DFT results

compound & space group & case & method & remark & result \\
\hline
α-aluminium oxide & - & complex formed by Al-site Mg and an O vacancy defect, charge 0, spin 1/2, about C1 symmetry, nucleus: Mg with 5 O at 1.94 to 2.08 Å, part of the defect, 3.28 Å from the atom with the most spin & PBEsol on HSE06 geometries & - & quadrupole coupling eQVzz/h of ²⁵Mg 12.6 MHz; net spin on the atom (in its Voronoi cell) 0.170 electrons \\
three-step thermal ALD of WSi2 with WOCl4, SiCl4 and H2 pulses, in that order, on Si-terminated tetragonal WSi2(112) & - & doses: 10 Pa for 2 s then 100 Pa for 10 s then 100 Pa for 10 s, with 5 s purges & a mean-field microkinetic model on r2SCAN+rVV10//rev-vdW-DF2 (worse than guessing on published processes) & this model missed its lab check; some by-products' volatility is assumed; saturation is unsure, as dense layers rebuild the surface; no growth of WSi2, with solid SiO2 favoured; that may be false, as this functional puts deposition too far uphill & net Si growth per cycle (400 °C) 0.00 atoms/nm²; net W growth per cycle (400 °C) 0.00 atoms/nm² \\
isolated neutral Al–Ge diatomic system & - & state: lowest found, energy reference: free atoms & scalar-relativistic PBE0 & not checked against measurements & interaction energy (1.1 Å apart) 43.99 eV; interaction energy (1.2 Å apart) 29.93 eV; interaction energy (1.3 Å apart) 20.26 eV; interaction energy (1.4 Å apart) 13.46 eV; interaction energy (1.5 Å apart) 8.603 eV; interaction energy (1.6 Å apart) 5.141 eV \\
alpha-quartz silicon dioxide & - & complex formed by Si-site Al and Si-site B, charge -1, spin 1/2, about C1 symmetry, nucleus: Si with 4 O at 1.60 to 1.62 Å, 3.61 Å from the atom with the most spin & PBEsol on HSE06 geometries & HSE06, which gave the structure, may spread the hole too far & net spin on the atom (in its Voronoi cell) 0.002 electrons \\
P21/c monoclinic phase of ZrO2 with Al dopants on 12.5% of cation sites and Mo co-dopants on 6.25% & - & 0 GPa, Zr26Al4Mo2O64 quasirandom supercell, single configuration & r2SCAN+rVV10 & the monoclinic phase is strongly distorted & effective coordination number of O 3.0; mean bond length of O 2.069 Å \\
indium gallium zinc oxide & P2/m & In vacancy defect, Ga and Zn ordered in rows, charge 0, spin 1/2, on the In site with 6 O at a mean 2.19 Å, about C1 symmetry, nucleus: O with 2 Ga at 1.87 to 1.91 Å and 1 Zn at 2.00 Å, 2.76 Å from the atom with the most spin & r2SCAN on HSE06 geometries & the state is in doubt; in a test radical the isotropic part was over 25% off the all-electron value & isotropic ¹⁷O hyperfine coupling a -5.44 MHz; axial ¹⁷O hyperfine coupling b (A∥ = a + 2b) -4.12 MHz \\
a-InGaZnO (In:Ga:Zn = 2:1:1) & - & O atom (neighbours Zn at 1.87 Å (which has 4 O), Ga at 1.95 Å (5 O), Zn at 2.07 Å (4 O), In at 2.28 Å (5 O); 2.17 Å from the defect) at an O vacancy (charge +2; the missing O was bonded to 1 In, 1 Ga and 2 Zn; nearest metals Zn at 1.9 Å, Ga at 2.0 Å, In at 2.0 Å, Zn at 2.7 Å and Zn at 3.7 Å) & DFT-r2SCAN & not checked against measurements; a learned potential made the glass; includes a lasting rearrangement of the glass; without the cell's charged background, about 0.2 eV higher per unit of positive charge; with the core hole its sign may differ & initial-state O 1s binding-energy shift (relative to its element's mean in the defect-free film) 0.37 eV; initial-state O 1s binding-energy shift (relative to the same atom without the defect) 1.27 eV \\
aqueous-phase rupture of the Si–O linkage by the HF2⁻ ion in gallium silicate modeled as the cluster Si(OH)3-OGa(OH)2(H2O) & - & associative attack at 1 molar etchant, with 3 more water molecules included explicitly & ωB97M-V/SMD//B3LYP-D4 & this method missed its lab check; the change with temperature is unreliable; the metal has fewer neighbors than in many solids, so may react far more easily than its film; the metal may hold too few waters; forms with a further bridge, which can be much lower, were left out & Gibbs energy barrier at 80 °C (largest rise from the reactants or any minimum reached first) 42.7 kJ/mol; log10 of the Eyring rate per bond in s⁻¹ (80 °C, 1 mol/L of etchant) 6.5 \\
diffusion of the interstitial O along the Σ3 (112)[1-10] symmetric tilt grain boundary in CsCl-type NiAl & - & - & RPBE & not checked against measurements & segregation energy from the same defect in bulk NiAl (negative if bound) -0.97 eV \\
gas-phase electron-impact dissociative ionization SeO2 + e⁻ → O⁺ + SeO + 2e⁻ & - & - & B2GP-PLYP-D3(BJ)//ωB97X-D3(BJ) & not checked against measurements & thermochemical threshold energy at 0 K 17.73 eV \\
initially bare Ru(0001), after adsorbing 5.3 Cl per nm² & - & removal of one surface atom as RuCl3(g), 0.76 nm² cell & r2SCAN+rVV10 & not checked against measurements; an upper bound & removal energy (at the easiest site found, with any ligands taken from the surface) 9.78 eV \\
4H-carborundum & - & Si-site Fe, 4H polytype, charge +1, spin 3/2, on the hexagonal site of Si, about C3v symmetry, nucleus: C with 3 Si at 1.89 to 1.91 Å and 1 Fe at 1.95 Å, 1.95 Å from the atom with the most spin, mean of 3 alike & PBEsol on HSE06 geometries & the ground state is unsure; not a gapped ground state in this method & isotropic ¹³C hyperfine coupling a -4.81 MHz; axial ¹³C hyperfine coupling b (A∥ = a + 2b) -1.81 MHz; net spin on the atom (in its Voronoi cell) 0.001 electrons \\